Computed values

gas-phase ion-pair formation e⁻ + GaMe2(NiPr2) → GaMe2⁻ + NiPr2⁺ (rearranged) + e⁻; PBE0-D3(BJ)//ωB97X-D3(BJ) (remark: not checked against measurements); thermochemical threshold Eth(0 K) 7.47 eV
O vacancy with added H near the amorphous Al2O3/amorphous SiO2 interface, 1.2 Å into the a-Al2O3 from interface 1; HSE (remark: one site in one model; shallow levels aren't counted; the passivant doesn't stay bonded at the defect; includes a wider rearrangement of the stack); energetically favored charge state with the Fermi level at the top of the valence band of amorphous Al2O3 3 e; stable charge state at the CBM of amorphous Al2O3 -1 e
•Si≡O_3 centre near the Si(001)/SiO2 interface (model 3), 3.6 Å into the amorphous SiO2 from interface 2, total charge 0, reaction: Si• + HF → Si-F + H; r²SCAN+rVV10 (remark: one path at one site in one model; the released atom ends up bonded, not free; not checked against measurements); relative energy of the initial state (zero: separated neutral dangling bond and HF gas molecule) -0.59 eV; saddle-point energy relative to the neutral dangling bond and HF at infinite separation 0.43 eV; reaction energy for infinitely separated reactants and products -1.10 eV
bare molybdenum(110), MoO2Cl2 adsorbed on a full inhibitor layer of ethanethiol (bound by EtSH → C2H5S* + ½ H2; 5.9 per nm²), less one molecule per cell,, 1.54 nm² supercell, gas pressure 10 Pa; transition-state theory on optB88-vdW//r²SCAN+rVV10 (remark: not checked against measurements; it binds more strongly between the inhibitors; the adsorbed precursor is ionized, so this holds only at about one per cell; with estimated vibrations); log10 of the equilibrium fractional coverage by the intact molecule at 400 °C, ignoring reactions -5.7
(101) surface of α-cristobalite SiO2 at a coverage of 4.9 OCH3 nm⁻², (dimethylamino)trimethylsilane adsorbed, in-plane cell area 1.63 nm²; transition-state theory on ωB97M-V//r²SCAN+rVV10 (remark: not checked against measurements; a lower, reacted state exists); log10 of the molecular desorption rate constant in s⁻¹ at 150 °C 12.4
diamond cubic Si [Fd-3m], interstitial Cr, charge +1, spin 5/2, about Td symmetry, nucleus: Si with 4 Si at 2.35 to 2.36 Å, 5.95 Å from the atom with the most spin, mean of 12 alike; r²SCAN on HSE06 geometries; ∫(ρ↑ − ρ↓) dV over the atom's Voronoi cell 0.007 electrons
InGaZnO4 in a low-density amorphous state at 5.53 g/cm³, O atom (bonded to 1 In, 2 Ga and 1 Zn at 1.87 to 2.36 Å), pristine, quenched model 8; r²SCAN (remark: such values missed their lab check; a learned potential made the glass); ¹⁷O quadrupole coupling constant (C_Q) -1.20 MHz; asymmetry parameter of the nuclear quadrupole interaction 0.36
ionizing electron–BCl2(AsH3) collision producing BCl2 + AsH3⁺ + 2e in the gas phase; r²SCAN-D4//ωB97X-D3(BJ) (remark: not checked against measurements); thermochemical threshold Eth(0 K) 10.18 eV
bare copper(111), TiBr4 adsorbed, in-plane cell area 0.88 nm²; transition-state theory on optB88-vdW//r²SCAN+rVV10 (remark: not checked against measurements); Arrhenius activation energy of molecular desorption at 250 °C 1.23 eV; log10 of the molecular desorption rate constant in s⁻¹ at 150 °C 2.3; log10 of the molecular desorption rate constant in s⁻¹ at 250 °C 5.1; log10 of the molecular desorption rate constant in s⁻¹ at 350 °C 7.0; log10 of the molecular desorption rate constant in s⁻¹ at 450 °C 8.3
amorphous HfO2 surface bearing 6.7 OH groups per nm², reaction O-H* + HfI4 → O-HfI3* + HI at a full inhibitor layer of trimethoxy(propyl)silane (bound by Si(nPr)(OMe)3 + H* → SiC5H13O2* + CH4O; 2.5 per nm²), less one molecule per cell,, 1.19 nm² supercell, gas pressure 10 Pa; transition-state theory on ωB97M-V//r²SCAN+rVV10 (remark: not checked against measurements; from a constrained structure, not a true saddle; one patch of a glass that a learned potential made; the constraint may raise the top; the true top may be higher; with estimated vibrations); Arrhenius parameter Ea for the rate constant from the adsorbed state at 250 °C 1.40 eV; log10 of the surface reaction rate constant relative to the adsorbed state, k in s⁻¹, T = 250 °C -0.4; lg of the reactive collision probability at the surface at 250 °C -2.6
Cu(hfac)2 adsorbed on Al-terminated θ-CuAl2(001) precovered with 3.8 C2H5 per nm², 1.83 nm² cell, hfac: hexafluoroacetylacetonate; rev-vdW-DF2 (remark: the surface itself rearranges); shortest adsorbate-surface Cu-Cu bond length 2.38 angstrom; shortest interfacial Cu–Al bond, adsorbate Cu to surface Al 2.47 angstrom; shortest interfacial O–Al bond, adsorbate O to surface Al 1.78 angstrom; shortest interfacial C–Al bond, adsorbate C to surface Al 2.12 angstrom; shortest interfacial F–Al bond, adsorbate F to surface Al 2.15 angstrom; longest copper-oxygen bond length in the adsorbate 2.19 angstrom
beta-Si3N4 [P63/m], interstitial Pt, charge +1, spin 1/2, about Ci symmetry, nucleus: N with 3 Si at 1.74 to 1.75 Å, 2.67 Å from the atom with the most spin, mean of 2 alike; HSE; smallest-magnitude principal value of the ¹⁴N hyperfine tensor -1.34 MHz; nitrogen-14 hyperfine interaction tensor eigenvalue with the middle absolute value -1.37 MHz; principal ¹⁴N hyperfine coupling constant of largest magnitude -1.88 MHz; core-polarization contribution to the ¹⁴N isotropic hyperfine coupling constant 0.40 MHz